Calculated properties

When RuAl(110) on a NaCl(100) substrate, lattice match 2 is calculated with r2SCAN+rVV10 with HSE06 band edges (remark: this method failed a lab check: a barrier's change between two metals on one substrate), the electron barrier is 2.39 eV and the hole barrier is 4.29 eV. We ran r2SCAN+rVV10 with HSE06 band edges on YNi2(110) on a SrTiO3(110) substrate (remark: this method failed a lab check: a barrier's change between two metals on one substrate) and found that its electron barrier is 0.0975 eV and its hole barrier is 3.24 eV. When Fm-3m KCl(100) on F-43m ZnTe(110), fit 2 is calculated with r2SCAN+rVV10 with HSE06 band edges, the valence offset (film less substrate) is -2.94 eV and the conduction offset (film less substrate) is 1.62 eV. When a ZrSiSe(001)/WP2(010) stack is calculated with r2SCAN+rVV10, the work of separation is 0.337 J/m², the shortest distance across is 3.00 Å and the contact potential is -0.113 eV.